Formula & Symmetry & Theory & Spin-conserving E_g^dir (G0W0/HSE06) [eV] & Energy separation between spin-up and spin-down conduction band minima from one-shot GW on HSE06 [eV] & E_g (G0W0/HSE06) [eV] & VBM spin splitting (G0W0, HSE06 starting point) [eV] \\
\hline
CaVO2 & R-3m & G0W0@HSE06 & 3.80 & 0.00 & 3.71 & 0.00 \\
TaVO4 & I41md & G0W0@HSE06 & 3.16 & 0.30 & 3.12 & 1.76 \\
V2SiO4 & Fd-3m, no. 227 & G0W0@HSE06 & 3.55 & 0.00 & 3.55 & 0.00 \\
CuMnVO4 & Cmcm & G0W0@HSE06 & 2.58 & 0.00 & 2.45 & 0.00 \\
Zn2Fe3CrO8 & R-3m, no. 166 & G0W0@HSE06 & 3.80 & 1.43 & 3.61 & 0.25 \\
MgZnNiMnTi4O12 & P1, no. 1 & G0W0@HSE06 & 4.12 & 0.00 & 4.11 & 0.00 \\
SrV4O8 & C2/m, no. 12 & G0W0@HSE06 & 2.30 & 0.37 & 2.28 & 2.82 \\
MgV4O10 & P-1 & G0W0@HSE06 & 2.99 & 0.37 & 2.89 & 1.69 \\